First-principles data

r2SCAN gives an O atom (bonded to 2 In, 1 Ga and 1 Zn; to 2 In and 1 Zn without the defect; 2.42 Å from the defect) at an O vacancy (charge +2; the missing O was bonded to 1 In, 1 Ga and 2 Zn; nearest metals Ga at 2.0 Å, Zn at 2.1 Å, Zn at 2.2 Å, In at 2.4 Å and Ga at 3.5 Å) in amorphous InGaZnO₄ (remark: such values missed their lab check; a learned potential made the glass) a NQCC C_Q for ¹⁷O of 2.81 MHz and a ηQ of 0.48.
r²SCAN ΔSCF on r²SCAN+rVV10 geometries predicts that an O atom (bonded to W) of intact adsorbed WOF4 on α-cristobalite SiO2(101) with 4.9 single silanols per nm² (coverage 0.61 per nm²) (remark: its lab check passed, but had no case like this) has an O 1s core ionization energy (relative to the vacuum level of the surface with no adsorbate, calibrated using one experimental peak) of 538.24 eV, an O 1s binding energy shift relative to the substrate peak of 0.27 eV, an initial-state term of ΔEB(O 1s) relative to the substrate line of 1.05 eV and a final-state component of the O 1s CLS (referenced to the substrate line) of -0.78 eV.